At the rSCAN level, SnSi3O8 (P-4m2) shows an electron effective mass m* of 0.75 m0.